{"compound": "GeSi5", "space_group": "P3m1", "system": "biaxial ε_∥ = -1.5%, (0001) plane", "method": "DFT-LDA", "mean atomic volume [Å³ per atom]": 19.7}
{"compound": "KSnBrI2", "space_group": "P21/m", "method": "r2SCAN+rVV10", "remark": "without LO-TO splitting", "highest Γ-point phonon frequency [1/cm]": 200}